1. (11-20) trigonal Al2NP surface (P3m1, trigonal), t_film = 10.5 Å: PET-OMat-S (machine-learned potential) surface energy 0.22 J m⁻²
2. (0 1 0) monoclinic Mo2WTa2 surface (Cm, monoclinic), t_film = 9.1 Å: RPBE (remark: doubtful: it includes the strain energy of another functional's geometry) surface energy 2.79 J m⁻²